DFT results

DFT (r2SCAN) run on FePt6Sn (P4/mmm) finished: product of resistivity and electron mean free path along the least favourable axis = 21.6 ×10⁻¹⁶ Ω m²
DFT (r2SCAN) run on Cr2CaP2 (I4/mmm) finished: product of resistivity and electron mean free path along the least favourable axis = 57.2 ×10⁻¹⁶ Ω m²
DFT (r2SCAN) run on Ni5Fe (C2/m) finished: product of resistivity and electron mean free path along the least favourable axis = 9.59 ×10⁻¹⁶ Ω m², transport spin polarization Pt = 54 %
DFT (r2SCAN) run on AlZn5Ca6 (Cmmm) finished: product of resistivity and electron mean free path along the least favourable axis = 15.7 ×10⁻¹⁶ Ω m²
DFT (r2SCAN) run on D023 Al3Ti finished: product of resistivity and electron mean free path along the least favourable axis = 29.1 ×10⁻¹⁶ Ω m²
DFT (r2SCAN) run on VYGe3 (P63/mmc) finished: product of resistivity and electron mean free path along the least favourable axis = 215 ×10⁻¹⁶ Ω m²
DFT (r2SCAN) run on Sn2In6Ag (C2/m) finished: product of resistivity and electron mean free path along the least favourable axis = 17.5 ×10⁻¹⁶ Ω m²
r2SCAN+rVV10 run on InNiBa2 (Cm) finished: product of resistivity and electron mean free path along the least favourable axis = 57.9 ×10⁻¹⁶ Ω m²
DFT (r2SCAN) run on Zn3Pd2Sc (P6/mmm) finished: product of resistivity and electron mean free path along the least favourable axis = 11.1 ×10⁻¹⁶ Ω m²
DFT (r2SCAN) run on RhTi2Si2 (C2/m) finished: product of resistivity and electron mean free path along the least favourable axis = 24.2 ×10⁻¹⁶ Ω m²
r2SCAN+rVV10 run on Bi3Pd4Sr2Sb (P-4m2) finished: product of resistivity and electron mean free path along the least favourable axis = 52.5 ×10⁻¹⁶ Ω m²
DFT (r2SCAN) run on CuZn5 (Amm2) finished: product of resistivity and electron mean free path along the least favourable axis = 10.9 ×10⁻¹⁶ Ω m²
r2SCAN+U run on FeCo4La2Sr3O15 (P1) finished: product of resistivity and electron mean free path along the least favourable axis = 134 ×10⁻¹⁶ Ω m², transport spin polarization Pt = 100 %
r2SCAN+U run on V7SrO12 (C2/m) finished: product of resistivity and electron mean free path along the least favourable axis = 377 ×10⁻¹⁶ Ω m², transport spin polarization Pt = 100 %
DFT (r2SCAN) run on Ca2Pd6P3 (P-62m) finished: product of resistivity and electron mean free path along the least favourable axis = 36.7 ×10⁻¹⁶ Ω m²
DFT (r2SCAN) run on Sn4Co2Y3 (C2/m) finished: product of resistivity and electron mean free path along the least favourable axis = 41.1 ×10⁻¹⁶ Ω m²
DFT (r2SCAN) run on AgCa (Cmcm) finished: product of resistivity and electron mean free path along the least favourable axis = 17.6 ×10⁻¹⁶ Ω m²
DFT (r2SCAN) run on IrNdP (I41md) finished: product of resistivity and electron mean free path along the least favourable axis = 23.3 ×10⁻¹⁶ Ω m²
r2SCAN+rVV10 run on ZnBa2GeN (P21/m) finished: product of resistivity and electron mean free path along the least favourable axis = 268 ×10⁻¹⁶ Ω m², transport spin polarization Pt = 9 %
DFT (r2SCAN) run on Rh5Zr2Sb (Pbam) finished: product of resistivity and electron mean free path along the least favourable axis = 408 ×10⁻¹⁶ Ω m²
r2SCAN+rVV10 run on Pt2SbTe3 (P-3m1) finished: product of resistivity and electron mean free path along the least favourable axis = 26.9 ×10⁻¹⁶ Ω m²
DFT (r2SCAN) run on Ag2La2Si3 (Cmcm) finished: product of resistivity and electron mean free path along the least favourable axis = 110 ×10⁻¹⁶ Ω m²
DFT (r2SCAN) run on Y3Ag2Al3 (Cmcm) finished: product of resistivity and electron mean free path along the least favourable axis = 43.9 ×10⁻¹⁶ Ω m²
DFT (r2SCAN) run on Y5LaP6 (C2/m) finished: product of resistivity and electron mean free path along the least favourable axis = 137 ×10⁻¹⁶ Ω m²
DFT (r2SCAN) run on MgIn3Ga (P-1) finished: product of resistivity and electron mean free path along the least favourable axis = 15.4 ×10⁻¹⁶ Ω m²
DFT (r2SCAN) run on Mn5V6Ge (Immm) finished: product of resistivity and electron mean free path along the least favourable axis = 20.6 ×10⁻¹⁶ Ω m², transport spin polarization Pt = -53 %
DFT (r2SCAN) run on RhPd6Ag (P4/mmm) finished: product of resistivity and electron mean free path along the least favourable axis = 14.1 ×10⁻¹⁶ Ω m², transport spin polarization Pt = 15 %
DFT (r2SCAN) run on Al3MoTi2 (Cmmm) finished: product of resistivity and electron mean free path along the least favourable axis = 15.7 ×10⁻¹⁶ Ω m², transport spin polarization Pt = 5 %
DFT (r2SCAN) run on Ni14WMg (P4/mmm) finished: product of resistivity and electron mean free path along the least favourable axis = 23.4 ×10⁻¹⁶ Ω m², transport spin polarization Pt = 41 %
DFT (r2SCAN) run on Pt2Ag3Au2 (C2/m) finished: product of resistivity and electron mean free path along the least favourable axis = 16.7 ×10⁻¹⁶ Ω m²
DFT (r2SCAN) run on Zn5Pt3 (Cmmm) finished: product of resistivity and electron mean free path along the least favourable axis = 19.0 ×10⁻¹⁶ Ω m²
DFT (r2SCAN) run on LaZrAu2Ga2 (P-6m2) finished: product of resistivity and electron mean free path along the least favourable axis = 22.7 ×10⁻¹⁶ Ω m², transport spin polarization Pt = 7 %